## ReO3-type uranium(VI) oxide, electron carriers
r2SCAN with spin–orbit coupling results
remark: The undoped crystal's own electrons and holes change the coefficient by 10 μV/K or more up to 10¹⁹ per cm³ at 900 K, and the second set's often at heavier doping and lower temperature too. Those values, of which some even have their sign reversed, hang on the gap, and on giving electrons and holes the same relaxation time. r2SCAN usually makes a gap too narrow. HSE06 gives these bands a gap of 2.39 eV
Seebeck coefficient (1e+18 cm⁻³ doping, 900 K): 346 uV/K
Seebeck coefficient (1e+19 cm⁻³ doping, 900 K): -551 uV/K
Seebeck coefficient (1e+20 cm⁻³ doping, 900 K): -449 uV/K
Seebeck coefficient (1e+21 cm⁻³ doping, 900 K): -262 uV/K